First-principles data

Crystal & Case & Theory & Remark & Initial-state In 1s binding energy relative to the average for indium in the defect-free film [eV] & Initial-state In 1s core-level shift (CLS) from the same atom's binding energy in the pristine structure [eV] \\
\hline
low-density amorphous InGaZnO4 (4.75 g/cm³) & In atom (bonded to 6 O; to 5 O without the defect; 3.86 Å from the defect) at an O vacancy (charge 0; the missing O was bonded to 1 In and 3 Zn; nearest metals Zn at 1.6 Å, In at 1.6 Å, Zn at 2.3 Å, Zn at 3.0 Å and Zn at 3.1 Å) & r²SCAN & not checked against measurements; a learned potential made the glass; includes a lasting rearrangement of the glass; with the core hole its sign may differ & 0.20 & 0.03 \\